Calculated properties

| formula | system | functional | remark | result |
|---|---|---|---|---|
| Ti on Zn's site with added H near the interface of amorphous Al2O3 on amorphous InGaZn4O7 | 2.3 Å into the amorphous InGaZn4O7 from interface 1 | HISS | one site in one model; a metastable level in HSE06; the glass itself may hold the carrier; includes a wider rearrangement of the stack; the same calculation in HSE06 missed its lab check | Fermi level above the amorphous InGaZn4O7 VBM at which charge states +3 and +2 have equal formation energy 2.75 eV |
| near-interfacial V_O in an amorphous HfO2/InGaZn4O7 bilayer, both layers amorphous | d = 4.0 Å from interface 2 into a-InGaZn4O7, first shell 1 Ga / 2 Zn | DFT (r2SCAN) | one site in one model; one charge is only metastable; the glass itself may hold the carrier; includes a wider rearrangement of the stack; not converged with the cell's size; a lower structure may be missing; the same calculation in HSE06 missed its lab check | Fermi level above the amorphous InGaZn4O7 VBM at which charge states +2 and +1 have equal formation energy 2.16 eV; Fermi level above the amorphous InGaZn4O7 VBM at which charge states +2 and 0 have equal formation energy 1.76 eV |